## CuSr2Ge2O7 (P-421m, no. 113)
r2SCAN and HSE06 results
strongest infrared line: 706 cm-1
strongest infrared line's intensity: 1840 km/mol
total infrared intensity: 6888 km/mol
highest polar longitudinal frequency: 849 cm-1

## Ba2AsF7 (C2/c, no. 15)
r2SCAN results
strongest infrared line: 278 cm-1
strongest infrared line's intensity: 539 km/mol
total infrared intensity: 2961 km/mol
highest polar longitudinal frequency: 594 cm-1

## LuCuS2 (P3m1)
r2SCAN results
strongest infrared line: 205 cm-1
strongest infrared line's intensity: 921 km/mol
total infrared intensity: 1208 km/mol
highest polar longitudinal frequency: 360 cm-1

## La2CoRuO6 (P21/c)
r2SCAN+U and HSE06 results
strongest infrared line: 561 cm-1
strongest infrared line's intensity: 1474 km/mol
total infrared intensity: 9735 km/mol
highest polar longitudinal frequency: 700 cm-1

## LiClO4·H2O (C2/c, no. 15)
r2SCAN results
strongest infrared line: 3679 cm-1
strongest infrared line's intensity: 556 km/mol
total infrared intensity: 4887 km/mol
highest polar longitudinal frequency: 3706 cm-1

## AlBa3P3 (Cmce, no. 64)
r2SCAN+rVV10 and r2SCAN results
strongest infrared line: 134 cm-1
strongest infrared line's intensity: 704 km/mol
total infrared intensity: 4161 km/mol
highest polar longitudinal frequency: 410 cm-1

## GaFeSr2O5 (Cmc21, no. 36)
r2SCAN+U and HSE06 results
strongest infrared line: 282 cm-1
strongest infrared line's intensity: 867 km/mol
total infrared intensity: 5867 km/mol
highest polar longitudinal frequency: 695 cm-1

## MnCa5O6 (C2/m, no. 12)
r2SCAN+U and HSE06 results
strongest infrared line: 265 cm-1
strongest infrared line's intensity: 1698 km/mol
total infrared intensity: 8327 km/mol
highest polar longitudinal frequency: 580 cm-1